Computed values

formula  symmetry  theory  vibrational free energy (50 K) [meV/atom]  vibrational free energy (100 K) [meV/atom]  vibrational free energy (200 K) [meV/atom]  vibrational free energy (298 K) [meV/atom]  vibrational free energy (600 K) [meV/atom]  vibrational free energy (1000 K) [meV/atom]
orthorhombic Zn3Sn2O7  Cmc2_1  r²SCAN  63  61  52  34  -56  -231
orthorhombic BaF2  -  r²SCAN  32  29  10  -19  -151  -385
Na3Fe(PO4)2  C2/c  r²SCAN+U  80  79  70  54  -29  -191
monoclinic La2N2Se  C2/c  r²SCAN  48  45  28  2  -116  -331
Sr2LaCu2GaO7  Ima2  r²SCAN  53  51  39  18  -83  -275
orthorhombic K2AuSb  Cmcm  r²SCAN+rVV10  15  6  -28  -73  -257  -560
rhombohedral NiCr3S6  R-3  r²SCAN  43  41  28  6  -104  -307
orthorhombic Sc3NiC4  Immm  r²SCAN  76  75  70  57  -16  -167
rhombohedral Ba3Cr2S6  R-3c  r²SCAN  33  30  12  -17  -147  -379
rhombohedral Sr4N2HBr  R-3m  r²SCAN  43  39  22  -5  -127  -347
Nb(S2)(P2S6)  Cmce  r²SCAN+rVV10  52  49  36  13  -94  -292
tetragonal ordered InSb0.5As0.5  I-42d  r²SCAN+rVV10  23  17  -9  -47  -205  -475
tetragonal ordered BeTe0.6Se0.4  I-4m2  r²SCAN  54  52  38  17  -87  -282
trigonal Nb3Cl8  P-3m1  r²SCAN+rVV10  40  38  24  0.0  -115  -326
monoclinic Bi2Se3  P2_1/m  r²SCAN+rVV10  17  9  -22  -64  -239  -532
trigonal MgNiCoF6  P-31c  r²SCAN+U  55  54  45  28  -64  -243